With r²SCAN+rVV10, we obtain for PbSi4C3Ge2 (space group R3m) (at 8 GPa) a lattice constant a of 3.097 Å, a lattice constant c of 51.00 Å, a density of 5.891 g/cm³, a mean distance to the nearest neighbour of 2.060 Å, a shortest distance from Pb to its first shell of neighbours of 2.356 Å and a longest distance from Pb to its first shell of neighbours of 2.356 Å.

Calculations on LuYAl2O6 (space group Fm-3m) with MACE-MPA-0 (machine-learned potential) yield a shear modulus (Hill average) of 137.4 GPa, a Young's modulus (Hill average) of 334.3 GPa, an elastic constant C11 of 367.1 GPa, an elastic constant C12 of 111.7 GPa and an elastic constant C44 of 144.2 GPa.

Calculations on BC8 Ge with rev-vdW-DF2 yield a density of states within about 0.2 eV of the Fermi level of 0.214 states/eV per atom and an energy relative to the diamond structure of 98.73 meV/atom.

With GGA-PBE, we obtain for CaB2CrO6 (space group R-3) a volume of 10.4 Å³ per atom.

With GGA-PBEsol, we obtain for La2ScAlO6 (space group P4/mcc) a hole mass (harmonic mean over directions) of 0.882 m_e and an energy relative to the I4/m order of 21.46 meV/atom.

Calculations on CuCaP (space group P-62m) with GGA-PBEsol yield a bulk modulus of 85 GPa.

Calculations on Ga5AlN6 (space group Cm) (+2.4% biaxial strain in the (010) plane) with HSE06@PBE yield a computed smallest direct gap of 2.914 eV.

Calculations on AuZnAl (space group F-43m) (on the lattice of PtZnAl) with GGA-PBE yield a computed band gap of 0.00 eV.

Calculations on InAl5P6 (space group P31m) with GGA-PBE yield a static permittivity of 11.0.

With GGA-PBEsol, we obtain for Ba3ZrTi2O9 (space group P4/mmm) a computed band gap of 1.78 eV.

With GGA-PBE, we obtain for Li2TaNbO6 (space group R3) a computed smallest direct gap of 3.565 eV.

Calculations on Ag5Pb2O6 (space group P-31m) with vdW-DF-C09 yield a density of states within about 0.4 eV of the Fermi level of 0.121 states/eV per atom.